DFT results

a shorted capacitor of polar (Pca21) Hf0.5Zr0.5O2 (001) between Mo(110) electrodes, 8 cation planes thick, ordered alloy, bcc Mo strained to fit the film, single domain, polarization counted from cubic fluorite, with Sn in place of all the outermost cations at its top interface, polarized toward the top interface by r2SCAN+rVV10 (remark: not checked against measurements) => mean out-of-plane polar cation-anion offset in the bulk 0.29 Å
ferroelectric Pca2_1 Hf$_{0.5}$Zr$_{0.5}$O$_2$(001) film sandwiched between Ta-terminated TaN(111) electrodes under short-circuit conditions, 8 cation planes across the film, ordered alloy, misfit taken up by straining the rock-salt TaN, abrupt single-domain approximation, P measured from cubic fluorite, 1/2 O inserted per terminal cation at the top interface, upward polarization by r2SCAN+rVV10 (remark: not checked against measurements) => mean out-of-plane polar cation-anion offset in the bulk 0.29 Å